First-principles data

- Co_Ni at the NiSi₂(001)/Si(001) interface, 1.69×10¹⁴ per cm²: HSE06 (remark: an idealized interface; the same calculation in r2SCAN failed its lab check) ΔE_seg (NiSi₂ bulk → interface) 0.17 eV, change in n-type Schottky barrier height (doped − undoped) 0.00 eV
- chlorine interstitial defect at the interface formed by Si₀.₅Ge₀.₅ on the (110) face of silicon, 0.6×10¹⁴ per cm²: r2SCAN (remark: the alloy is an ordered stand-in) segregation energy from bulk Si -0.24 eV, ΔE_seg (Si₀.₅Ge₀.₅ bulk → interface) 0.04 eV
- hydrogen interstitial defect at the interface formed by Si₀.₇₅Ge₀.₂₅ on the (110) face of silicon, 0.6×10¹⁴ per cm²: r2SCAN (remark: the alloy is an ordered stand-in) segregation energy from bulk Si -0.01 eV, ΔE_seg (Si₀.₇₅Ge₀.₂₅ bulk → interface) -0.01 eV
- F as an interstitial at the interface of TiSi(101) on Si(001), 0.84×10¹⁴ per cm²: r2SCAN (remark: another sort of site lies lower; an idealized interface; this method failed its lab check) segregation energy from bulk Si -1.25 eV, ΔE_seg (TiSi bulk → interface) -1.99 eV, change in n-type Schottky barrier height (doped − undoped) 0.00 eV
- Bi in place of Si at the interface of CoSi2(001) on Si(001), sevenfold, 0.84×10¹⁴ per cm²: r2SCAN (remark: the contact is strongly strained; the reference site may not be converged; an idealized interface; this method failed its lab check) segregation energy from bulk Si -0.60 eV, ΔE_seg (CoSi₂ bulk → interface) -1.92 eV
- O in an interstitial site at the interface between TiSi(111) and the Si(001) substrate, 1.12×10¹⁴ per cm²: HSE06 (remark: another sort of site lies lower; this method puts another site lower; an idealized interface; the same calculation in r2SCAN failed its lab check) segregation energy from bulk Si -0.55 eV, ΔE_seg (TiSi bulk → interface) -1.92 eV, solute partitioning energy from silicon into TiSi 1.37 eV, change in n-type Schottky barrier height (doped − undoped) 0.02 eV
- NiSi(212)/Si(001) contact with Bi dopant atoms on interfacial Si sites, 1.69×10¹⁴ per cm²: HSE06 (remark: the contact is strongly strained; the reference site may not be converged; a lone dopant may differ; an idealized interface; the same calculation in r2SCAN failed its lab check) segregation energy from bulk Si -1.12 eV, ΔE_seg (NiSi bulk → interface) -1.65 eV, solute partitioning energy from silicon into NiSi 0.53 eV
- H interstitial at the interface between the Ge layer and the underlying Si₀.₂₅Ge₀.₇₅(001), 1.59×10¹⁴ per cm²: HSE06 (remark: the alloy is an ordered stand-in) ΔE_seg (Si₀.₂₅Ge₀.₇₅ bulk → interface) 0.11 eV, segregation energy from bulk Ge -0.06 eV, partitioning energy (bulk Ge minus bulk Si₀.₂₅Ge₀.₇₅) 0.17 eV
- Co in place of Ni at the interface of NiSi(010) on Si(001), 1.69×10¹⁴ per cm²: HSE06 (remark: an idealized interface; the same calculation in r2SCAN failed its lab check) ΔE_seg (NiSi bulk → interface) -0.09 eV, change in n-type Schottky barrier height (doped − undoped) 0.01 eV
- Si_Ga at the Pt(001)/GaAs(001) interface, 0.78×10¹⁴ per cm²: r2SCAN (remark: the reference site may not be converged; an idealized interface; this method failed its lab check on Si and Ge) ΔE_seg (GaAs bulk → interface) -1.67 eV
- Ge in place of Si at the interface of SiO2 on Si(001), rough model, 1.69×10¹⁴ per cm²: HSE06 (remark: an idealized interface; this method failed its lab check) segregation energy from bulk Si -0.08 eV, ΔV_dopant (electron energy, SiO₂ − Si) -0.01 eV
- SiO₂/4H-SiC(0001) interface with Hf on the Si site, 0.58×10¹⁴ per cm²: r2SCAN (remark: a nearly equal site gives another shift; an idealized interface; this method failed its lab check) E_seg (bulk 4H-SiC → interface) -3.24 eV
- Si substituting for Al or Ga at the AlAs/GaAs(001) interface, 1.56×10¹⁴ per cm²: r2SCAN ΔE_seg (GaAs bulk → interface) 0.02 eV, ΔE_seg (AlAs bulk → interface) -0.03 eV, partition energy in AlAs relative to GaAs 0.05 eV
- interstitial sodium atom at the interface of SiO₂ grown on (001)-oriented Si₀.₇₅Ge₀.₂₅, 1.66×10¹⁴ per cm²: r2SCAN (remark: a lone dopant may differ; an idealized interface; this method failed its lab check) ΔE_seg (Si₀.₇₅Ge₀.₂₅ bulk → interface) -2.16 eV
- Tl in place of Ge or Si at the interface of Si0.5Ge0.5 on Si(111), 0.65×10¹⁴ per cm²: r2SCAN (remark: the alloy is an ordered stand-in) segregation energy from bulk Si -0.15 eV, ΔE_seg (Si₀.₅Ge₀.₅ bulk → interface) 0.05 eV
- Sn in place of Ge or Si at the interface of Si0.5Ge0.5 on Ge(001), 0.78×10¹⁴ per cm²: r2SCAN (remark: the alloy is an ordered stand-in) segregation energy from bulk Ge -0.02 eV, ΔE_seg (Si₀.₅Ge₀.₅ bulk → interface) -0.02 eV, change in ΔE_v and ΔE_c (Si₀.₅Ge₀.₅ − Ge) 0.00 eV